an O vacancy near the interface of amorphous Al2O3 on monolayer WSe2, 3.8 Å into the amorphous Al2O3 from interface 2, at a site bonded to 3 Al
functional: HISS
remark: one site in one model; one charge is only metastable; not converged with the cell's size; a lower structure may be missing; the same calculation in HSE06 missed its lab check
(+2/+1) charge transition level above the VBM of monolayer WSe2: 2.32 eV